DFT results

LDA run on tetragonal CaY2SnC (calcium yttrium tin carbide) in P4/mmm finished: formation energy from the elements = -0.64 eV atom⁻¹